DFT results

## Al2Zr2Si2C5 in R-3m, rhombohedral, O(C) defect (4-fold site), substituted fraction x = 1/15
HSE06 hybrid DFT results
average DOS within approximately ±0.4 eV of the Fermi level: 0.122 states/eV per atom

## FeSc2Mg in P4/mmm, tetragonal
DFT (PBEsol) results
cell volume per atom: 18.8 Å3/atom

## Mo3W2Se10, P(Se) defect (site 2 of 5) in a sheet, substituted fraction x = 1/20
r2SCAN meta-GGA results
IP: 5.42 eV

## Al3Cu in P-3m1, trigonal
DFT (PBEsol) results
average DOS within approximately ±0.4 eV of the Fermi level: 0.365 states/eV per atom

## Mg2Co3Ga in R-3m, neutral Ga-on-Co antisite, 24-atom cell
HSE06 hybrid DFT results
average DOS within approximately ±0.4 eV of the Fermi level: 0.265 states/eV per atom
spin polarization P close to the Fermi level: -9.17 %
total spin moment per cell: 20.07 μB
largest atomic spin magnetic moment: 1.942 μB

## Zr4HfN5 in I4/mmm, tetragonal, Nb(Zr) defect (site 2 of 2), doped with 25% niobium
DFT (PBEsol) results
remark: doubtful: the average over energy may be far from the value at the Fermi level itself, and can even change the other way
average DOS within approximately ±0.4 eV of the Fermi level: 0.328 states/eV per atom

## lead(IV) oxide (PbO2) in Pnma, orthorhombic, Nb(Pb) defect, substituted fraction x = 1/8
r2SCAN meta-GGA results
unit-cell parameter a: 7.981 angstrom
b-axis length: 3.572 angstrom
length of lattice vector c: 5.663 angstrom
avg. dopant–NN distance (7 neighbors): 2.106 angstrom
atomic volume change ΔΩ/Ω0: 0.270 %

## SnPbMgS3 in P3m1, trigonal, (11-20) surface plane, t_film = 5.9 Å
r2SCAN meta-GGA results
conduction band minimum below the vacuum level: 3.90 eV

## CaMgLa2 in P4mm, (110) surface, 7.8 Å film
BEEF-vdW results
computed energy band gap: 0.00 eV

## Y5Sc3 in P4mm, neutral Sc vacancy (next to 6 Sc and 6 Y), 32-atom cell
HSE06 hybrid DFT results
average DOS within approximately ±0.4 eV of the Fermi level: 1.409 states/eV per atom

## GaAu in Pnma, orthorhombic
DFT-LDA results
average DOS within approximately ±0.2 eV of the Fermi level: 0.243 states/eV per atom

## AgRhF6 in R-3, rhombohedral, Cu(Ag) defect, substituted fraction x = 1/4
vdW-DF2 results
average DOS within approximately ±0.4 eV of the Fermi level: 0.726 states/eV per atom
spin polarization P close to the Fermi level: -29.17 %
total spin moment per cell: 5.358 μB
largest atomic spin magnetic moment: 0.765 μB